{"formula": "c-[C(O)CH2CHCHCHCHCH2CH]* + O* → c-[C(O)CH2CHCHCHCHCHCH]* + OH* on Cu(111)", "xc": "harmonic transition-state theory on optB88-vdW//rev-vdW-DF2", "remark": "the same calculation in rev-vdW-DF2 missed its lab check on barriers", "log10(kf/s⁻¹) at 200 °C, per site at unit coverages": 9.6, "log10(kf/s⁻¹) at 300 °C, per site at unit coverages": 10.2, "log10(kf/s⁻¹) at 400 °C, per site at unit coverages": 10.6, "log10 of the reverse reaction rate per site in s⁻¹ at unit coverages and 300 °C": 5.2}
{"formula": "La on Hf's site in a stack of amorphous HfO2 and amorphous SiO2 between TiN(001) electrodes with 1.7 more O per nm²", "case": "2.9 Å from the electrode's outer plane at interface 1 (with the amorphous HfO2), at a site bonded to 1 N + 6 O, 8.6×10¹³ per cm²", "xc": "r2SCAN meta-GGA", "remark": "one site in one model; includes a wider rearrangement of the stack; not checked against measurements", "ΔE_form (Fermi level of the electrode, dhcp La and hcp Hf reference phases) [eV]": 0.81}